DFT results

When the reaction CoCp(CO)* → Co(CO)* + (Cp)* on Co/Si-terminated CoSi2(110) is calculated with harmonic transition-state theory on rev-vdW-DF2 (remark: this method missed its lab check on barriers; the path may rise further; only an estimate, as no saddle converged), the log10 of the forward rate constant in s⁻¹ (200 °C) is -3.8, the log10 of the forward rate constant in s⁻¹ (300 °C) is -0.8, the log10 of the forward rate constant in s⁻¹ (400 °C) is 1.3 and the log10 of the backward rate constant in s⁻¹ (300 °C, per site at unit coverages) is -6.7.